Calculated properties

| compound | system | theory | remark | result |
|---|---|---|---|---|
| gaseous Ge(NMe2)2 | name: bis(dimethylamido)germanium | ωB97X-D3(BJ) | - | Hirshfeld partial charge on germanium 0.23 e; Hirshfeld charge per dimethylamido ligand -0.12 e |
| gaseous GeMe2 | name: dimethylgermanium | ωB97X-D3(BJ) | a structure keeps a stray imaginary mode | Hirshfeld partial charge on germanium 0.26 e; Hirshfeld charge per methyl ligand -0.13 e |
| gaseous GeCl4(NH3)⁺ | doublet, in loosely held pieces, cation of: amminetetrachlorogermanium | ωB97X-D3(BJ) | DFT may falsely share the charge between the ion's pieces | Hirshfeld partial charge on germanium 0.46 e; lowest Cl Hirshfeld atomic charge -0.05 e; maximum Hirshfeld atomic charge q_max(Cl) 0.04 e; Hirshfeld spin population on the Ge atom 0.01; lowest Hirshfeld spin population among the chlorine atoms 0.00; maximum Hirshfeld spin population on a single Cl atom 0.32 |
| gaseous GeClBr2⁺ | singlet, cation of: dibromochlorogermyl radical | ωB97X-D3(BJ) | - | Hirshfeld partial charge on germanium 0.59 e; Hirshfeld partial charge on chlorine 0.08 e; Hirshfeld charge q(Br) per atom 0.17 e |
| gaseous GeCl3(StBu) | name: (tert-butanethiolato)trichlorogermane | ωB97X-D3(BJ) | - | Hirshfeld partial charge on germanium 0.38 e; Hirshfeld charge q(Cl) per atom -0.13 e; Hirshfeld charge on the tert-butanethiolato ligand 0.00 e |
| gaseous GeMe2(vinyl)⁻ | singlet, anion of: dimethyl(vinyl)germanium | ωB97X-D3(BJ) | - | Hirshfeld partial charge on germanium -0.12 e; Hirshfeld charge per methyl ligand -0.26 e; sum of Hirshfeld atomic charges over the vinyl group -0.35 e |
| gaseous GeMe2(CF3) | name: dimethyl(trifluoromethyl)germanium | ωB97X-D3(BJ) | - | Hirshfeld partial charge on germanium 0.29 e; Hirshfeld charge per methyl ligand -0.05 e; total Hirshfeld charge of the CF₃ fragment -0.19 e; Hirshfeld spin population on the Ge atom 0.74; Hirshfeld N_α − N_β for each methyl ligand 0.09; Hirshfeld α − β electron population of the CF₃ ligand 0.08 |
| gaseous Ge(dmamp)2⁺ | doublet, cation of: bis(1-dimethylamino-2-methyl-2-propoxo)germanium | ωB97X-D3(BJ) | - | Hirshfeld partial charge on germanium 0.45 e; Hirshfeld charge on each 1-dimethylamino-2-methyl-2-propoxo ligand 0.28 e; Hirshfeld spin population on the Ge atom 0.53; Hirshfeld spin population on each 1-dimethylamino-2-methyl-2-propoxo ligand 0.24 |